DFT results

[r2SCAN] Zr5C4O in R-3m, rhombohedral, (10-110) slab, slab: large: adsorption energy of F by r2SCAN = -2.78 eV
[r2SCAN] Ni2CrSe4 in C2/m, (101) surface, slab: large: adsorption energy of F by r2SCAN = 0.658 eV
[r2SCAN] Fe2MoAl in Fm-3m, (110) surface: adsorption energy of F by r2SCAN = -1.081 eV
[r2SCAN] BaNi2Al5 in Immm: adsorption energy of F by r2SCAN = -2.491 eV
[r2SCAN] Hf2Ti3Si4 (hafnium titanium silicide) in P2_1/c, monoclinic, (100) slab: adsorption energy of F by r2SCAN = -2.226 eV
[r2SCAN] intermetallic Ca3Cu4 in Immm, orthorhombic, (010) slab, slab: large: adsorption energy of F by r2SCAN = -2.571 eV
[r2SCAN] Zr2InN in P63/mmc, (10-10) surface: adsorption energy of F by r2SCAN = -2.274 eV
[r2SCAN] Hf3CN2 in P-3m1, (01-12) surface, slab: large: adsorption energy of F by r2SCAN = -2.73 eV
[r2SCAN] HfZr3O (hafnium zirconium oxide) in R-3, rhombohedral, slab: large: adsorption energy of F by r2SCAN = -3.367 eV
[r2SCAN] tantalum dihydride (TaH2) in Fm-3m, cubic, (111) slab: adsorption energy of F by r2SCAN = -1.307 eV
[r2SCAN] intermetallic Fe2Ni5 in C2/c, monoclinic, (201) slab: adsorption energy of F by r2SCAN = -1.07 eV
[r2SCAN] pseudobrookite-type trititanium pentoxide, (023) slab: adsorption energy of F by r2SCAN = -1.748 eV
[r2SCAN] Mo5Ge3 (molybdenum germanide) in I4/mcm, tetragonal (remark: −1.55 eV and −1.50 eV on other faces): adsorption energy of F by r2SCAN = -1.241 eV
[r2SCAN] sigma-Ta11Pt4, (110) slab, slab: large: adsorption energy of F by r2SCAN = -2.574 eV
[r2SCAN] ZrNb2C3 (zirconium niobium carbide) in C2/m, monoclinic, slab: large: adsorption energy of F by r2SCAN = -1.543 eV
[r2SCAN] Ni2Ru in C2/m, (310) surface: adsorption energy of F by r2SCAN = -0.496 eV